First-principles data

Formula, System, Theory, Remark, Result
"H-covered Si(001)-(2×1) with unrebonded SB step edges, apart from the reacting sites", "reaction SiHCl(g) → SiHCl* (addition to dangling bonds; the Si atom bridges the two sites) at two neighbouring atoms of a step's edge (bare Si and bare Si), 4.73 nm² cell", HSE06-D3(BJ)//r2SCAN+rVV10, not checked against measurements, reaction energy (from the separated reactants to the product) -3.75 eV
non-crystalline Ta2O5 with 4.7 surface OH groups per square nanometer, "reaction [C2H5O]* + Hf(NMe2)4 → NMe2* + [C2H5O]Hf(NMe2)3 (Hf(NMe2)4 = tetrakis(dimethylamido)hafnium) at a full inhibitor layer of ethanol (bound by EtOH + OH* → C2H5O* + H2O; 4.7 per nm²), less one molecule per cell,, 1.27 nm² cell", ωB97M-V//r2SCAN+rVV10, not checked against measurements; one patch of a glass that a learned potential made; the slab has a lower form, reaction energy (from the separated reactants to the separated products) -0.19 eV
clean (10-10)-oriented AlN surface, "reaction Zn (adatom) + Al (top layer) → Zn (top layer) + Al (adatom) (an adatom's exchange into the top layer), 1.23 nm² cell", HSE06-D3(BJ)//r2SCAN+rVV10, not checked against measurements, reaction energy 1.58 eV
reaction Al(N(CH3)2)3* + Ti(N(CH3)2)2Cl2* → Al(N(CH3)2)3Cl* + Ti(N(CH3)2)2Cl* on Al-terminated Al3Ti(110), -, rev-vdW-DF2, this method puts whole depositions too far uphill, reaction energy (each species adsorbed separately) 0.30 eV
CHNH2* → NH2* + CH* on Al/Ir-terminated IrAl(110), -, rev-vdW-DF2, not checked against measurements, reaction energy (each species adsorbed separately) 0.26 eV
elementary step Al(CH2CHCH2)I* → Al(CH2CHCH2)* + I* at the Al/Co-terminated (110) surface of CoAl, -, RPBE//rev-vdW-DF2, this method puts whole depositions too far uphill, reaction energy (each species adsorbed separately) -0.41 eV
reaction MoOCl4* + SiH3* → MoOCl3* + SiH3Cl* on Si-terminated hexagonal MoSi2(10-11), -, rev-vdW-DF2, this method puts whole depositions too far uphill, reaction energy (each species adsorbed separately) 0.18 eV
reaction AlCpCl* → Al(Cp)* + Cl* on Al-terminated RuAl(100), -, RPBE//rev-vdW-DF2, this method puts whole depositions too far uphill, reaction energy (each species adsorbed separately) -0.06 eV